First-principles data

Task: estimate the HSE06+rVV10 on r²SCAN+rVV10 geometries result for a single Re atom on free-standing graphene with a mono-H-terminated divacancy (4 rim atoms, one H each) (remark: the same calculation in r2SCAN+rVV10 missed its lab check; a lower state that displaces an atom of the sheet isn't counted).
Answer: energy relative to an adatom on the pristine sheet (at its deepest site) -2.48 eV